r²SCAN+rVV10 run on otherwise clean GaP(110), reaction Cl* + H* → HCl(g) (recombinative desorption) at two bonded surface atoms (Ga-Cl and P-H), 1.25 nm² cell (remark: not checked against measurements) finished: reaction energy ΔE with the products at infinite separation = 1.59 eV, E_adsorbed products − E_reactants, before desorption = 1.22 eV, desorption energy of the gas-phase product = 0.37 eV
RPBE//rev-vdW-DF2 run on cyclo[C(CC)CCCHCH](a) → CHCHC(CC)CC(a) step on a RuAl(110) slab with mixed Al–Ru termination (remark: not checked against measurements) finished: reaction energy at infinite separation of the adsorbed species = 0.79 eV
RPBE//r²SCAN+rVV10 run on clean (0001) surface of Co, reaction WF6 → WF5* + F* (dissociative adsorption), 0.84 nm² cell (remark: not checked against measurements) finished: E(product) − E(separated reactants) = 1.28 eV, reaction energy for the lowest-energy site found, from separated reactants to product = 1.15 eV
r²SCAN+rVV10//rev-vdW-DF2 run on reaction Si(CH3)3(OCH(CH2N(CH3)2)(CH3))* → Si(CH3)2(OCH(CH2N(CH3)2)(CH3))* + CH3* on Ni(111) (remark: not checked against measurements) finished: reaction energy at infinite separation of the adsorbed species = -0.67 eV
PBE0-D3(BJ) on r²SCAN+rVV10 geometries run on amorphous SiO2 of low density, reaction Si-O + H2 → Si-H + H-O of one molecule with one Si-O bond, at one 1.61 Å bond picked as typical, with the attacked Si bonded to 4 O, and the leaving O to 2 Si at an angle of 146° to the bond (remark: the same calculation in r2SCAN+rVV10 missed its lab check on reaction energies; the glass is a bond-switching model; the attacked bond doesn't fully break) finished: reaction energy relative to the gas-phase molecule and the pristine glass (negative = exothermic) = 1.61 eV
RPBE//rev-vdW-DF2 run on the reaction Al(CH3)3* → Al(CH3)2* + CH3* on Al/Cu-terminated θ-CuAl2(101) (remark: this method puts whole depositions too far uphill) finished: reaction energy at infinite separation of the adsorbed species = -0.43 eV
RPBE//rev-vdW-DF2 run on reaction Cu(CH3N(CH3)CH2C(CH3)O)(dmap)* → Cu(dmap)* + CH3N(CH3)CH2C(CH3)O* on Al/Cu-terminated η2-CuAl(001) (axes b < c < a), dmap: 1-dimethylamino-2-propoxide (remark: this method puts whole depositions too far uphill) finished: reaction energy at infinite separation of the adsorbed species = -1.50 eV
RPBE//rev-vdW-DF2 run on reaction Mo(CH2CHCH2)Cp(CO)2* + O* → Mo(CH2CHCH2)(CO)2* + cyclo[CH(O)CHCHCHCH]* on Mo(111) (remark: this method puts whole depositions too far uphill) finished: reaction energy at infinite separation of the adsorbed species = 0.23 eV
r²SCAN+rVV10//rev-vdW-DF2 run on H₂* + Br* → HBr* + H* on Si-terminated HfSi(210) (axes b < c < a) (remark: not checked against measurements) finished: reaction energy at infinite separation of the adsorbed species = 1.43 eV
r²SCAN+rVV10 run on Si(100)-(2×1) surface with every surface dimer terminated by one Cl per atom, etch step (*Si)2(*SiCl)SiCl + Cl(g) → Si-Cl-Si, with the radical bridging the two atoms whose bond has parted (Cl• breaking the Si-Si dimer bond; doped with P; P in place of a subsurface Si, two bonds from the site), 1.18 nm² cell (remark: not checked against measurements; a structure isn't fully relaxed; without the halogen atom's spin-orbit coupling) finished: energy of the product relative to the separated reactants = -1.29 eV
rev-vdW-DF2 run on CCHCH₂O* → CH₂CHC* + O* on Pt(111) (remark: not checked against measurements) finished: reaction energy at infinite separation of the adsorbed species = -0.12 eV
r²SCAN+rVV10//rev-vdW-DF2 run on the reaction CH3O* → HCHO* + H* on Rh(100) (remark: not checked against measurements) finished: reaction energy at infinite separation of the adsorbed species = -0.49 eV